{"compound": "C on a Si site at the Si-terminated CoSi2(111)/N-terminated wurtzite AlN(000-1) coincidence interface", "system": "solute replacing Si, d = 3.0 Å from the interface plane, solute density 1/1.10 nm⁻², coincidence cell 9:13, twist 13.9°, ε(AlN) = 0.7%, 0.7%", "method": "r2SCAN", "remark": "not checked against measurements; an idealized interface, with no sites tried inside the AlN; may depend strongly on the coverage", "segregation energy relative to a substitutional site in bulk CoSi2 (negative = favorable segregation) [eV]": -0.84}
{"compound": "Ru on a Co site at the Σ5 (310)[001] symmetric tilt grain boundary of CaF2-type CoSi2", "system": "solute on the most highly compressed Co site, 0.89 nm² of boundary per solute atom", "method": "r2SCAN", "remark": "not checked against measurements", "segregation energy relative to a substitutional site in bulk CoSi2 (negative = favorable segregation) [eV]": -0.13}
{"compound": "CoSi2(111) (Si-terminated)/3C-SiC(111) (Si-terminated) CSL interface with Cu in place of Co", "system": "solute replacing Co, d = 1.9 Å from the interface plane, solute density 1/1.10 nm⁻², coincidence cell 9:13, twist 13.9°, ε(SiC) = 1.5%, 1.5%", "method": "r2SCAN", "remark": "not checked against measurements; an idealized interface, with no sites tried inside the SiC", "segregation energy relative to a substitutional site in bulk CoSi2 (negative = favorable segregation) [eV]": -0.28}
{"compound": "P substituting for Co at the coincidence interface of Si-terminated CoSi2(111) with bcc Ta(110)", "system": "solute coverage 1 atom per 1.22 nm², 5:8 coincidence cell, 24.7° rotation, Ta strained 0.5% and -1.5%", "method": "PBEsol", "remark": "not checked against measurements; an idealized interface, with no sites tried inside the Ta", "E_seg,min (from a substitutional site in bulk CoSi2, negative if bound) [eV]": -0.01}
{"compound": "W incorporated on the Si sublattice where Si-terminated CoSi2(111) meets Ru(0001) in a coincidence lattice", "system": "solute coverage 1 atom per 0.86 nm², 7:13 coincidence cell, 5.2° rotation, Ru strained 2% and 2%", "method": "r2SCAN", "remark": "not checked against measurements; an idealized interface, with no sites tried inside the Ru", "E_seg,min (from a substitutional site in bulk CoSi2, negative if bound) [eV]": 0.00}